Q: What does r2SCAN+rVV10 give for orthorhombic SbTeO3Cl [Pnma]?
A: The percentage change in lattice constant a for a volume change of 1% is 0.48, the relative change in lattice constant b (%) for a volume expansion of 1% is 0.19 and the % change in c per 1% change in cell volume is 0.33.

Task: estimate the HSE06 + SOC result for tetragonal Ag3SbS4 [I-42m].
Answer: undoped a-axis Seebeck coefficient at 600 K -643 μV/K, undoped a-axis Seebeck coefficient at 900 K -403 μV/K, Sc (undoped, 600 K) -602 μV/K and Sc (undoped, 900 K) -392 μV/K